| Crystal | Symmetry | System | Theory | Remark | Result |
|---|---|---|---|---|---|
| intermetallic HfZr2Cu | P4/mmm | - | PBEsol | - | formation energy from the elements -0.1 eV atom⁻¹ |
| CoCr2Te4 (cobalt chromium telluride) | C2/m | (110) facet, 11.2 Å film | PBEsol | - | work function 4.6 eV |
| (10-10)-oriented intermetallic YGa3Al2 surface | P-3m1 | 15.7 Å film | LDA | - | calculated VBM–CBM gap 0.0 eV |
| Bi2Sb2S3Te3 | P2/m | - | HSE06+D3 | - | lattice parameter a 7.045 angstrom; unit-cell edge length b 4.123 angstrom; lattice parameter c 10.38 angstrom; ρ_calc 6.351 g/cm3; mean nearest-neighbor separation 2.762 angstrom; conventional unit-cell parameter β 98.45 ° |
| MgLaRhGe2 (magnesium lanthanum rhodium germanide) | I-4m2 | - | PBEsol | - | DOS within ~0.2 eV of EF 0.434 states/eV per atom; Hill shear modulus 55.99 GPa; polycrystalline Young's modulus (Hill) 142.1 GPa; elastic stiffness constant C11 153.0 GPa; elastic stiffness constant C12 77.69 GPa; elastic stiffness constant C13 71.18 GPa |
| (110)-oriented intermetallic TaNbW2 surface | P4/mmm | 11.3 Å film | LDA | doubtful: it includes the strain energy of another functional's geometry | γ_surf 3.2 J/m² |
| Ca2FeIrO6 (calcium iron iridium oxide) | C2/m | neutral vacant iron site, 40-atom cell | PBEsol | not the ground state; doubtful | DOS within ~0.4 eV of EF 0.578 states/eV per atom; spin polarisation near the Fermi level -19.20 %; net μ_spin per cell 6.859 μB; max. atomic spin moment ms 2.073 μB |
| intermetallic FeAu5 | C2/m | - | PBEsol | - | DOS within ~0.4 eV of EF 0.630 states/eV per atom; spin polarisation near the Fermi level -53.84 %; max. atomic spin moment ms 2.993 μB |